DFT results

1. K-Li-Ac-Bi compound KLi$_2$AcBi$_2$ (P$\bar{3}$m1), zinc at the lithium position, 1 of 8 replaced: r2SCAN+D3(BJ)+SOC calculated gap between filled and empty levels 0.000 eV
2. WTa$_3$SeTe$_7$ (Cm): rev-vdW-DF2 volume 26.0 Å³ per atom
3. ilmenite zinc metastannate, platinum at the zinc position, 1 of 8 replaced: r²SCAN calculated gap between filled and empty levels 0.406 eV
4. Sc-Pt-Ni-Sn compound ScPtNiSn (F$\bar{4}$3m), neutral nickel antisite on the tin site, 32-atom cell, μ$_i$ = μ$_i$(pure element): BEEF-vdW (remark: doubtful: it includes the strain energy of another functional's geometry) defect formation energy 0.83 eV
5. Am (americium) (I4/mmm), neutral carbon interstitial, 32-atom cell, μ$_i$ = μ$_i$(pure element): PBEsol defect formation energy 0.69 eV
6. orthorhombic copper germanate: PBEsol+SOC net moment 0.20 μB per atom
7. manganese iron boride (Mn$_2$FeB$_2$) (P4/mbm), neutral boron vacancy, 40-atom cell, μ$_i$ = μ$_i$(pure element): PBEsol defect formation energy 1.75 eV
8. Hf-Pd-Al compound HfPd$_8$Al$_2$ (Immm), (001) face, 18.2 Å slab: HSE06 work function 4.67 eV